Simulation summary

According to the study of adsorption in HSE06 (starting from r2SCAN's structures), the (010) surface of Cu2HgGeTeSe3 (Cm) (remark: at this coverage) has a HSE06-calculated hydrogen adsorption energy ΔE_H of 0.71 eV.
According to DFT-r2SCAN, a (01-15)-oriented Nb7Rh6 surface (R-3m) has an electron work function of 4.2 eV.
According to DFT-r2SCAN, the (201) surface of VO (Pmmn) has an E_surf of 1.9 J/m².
According to DFT-r2SCAN, a neutral O vacancy in Cu3Co9O16 (C222) (O-rich) has a formation energy E_f of 3.7 eV.